First-principles data

1. K2Tl2HgBr6 (space group C2/m, no. 12): r2SCAN+rVV10 formation energy from the elements -1.18 eV atom⁻¹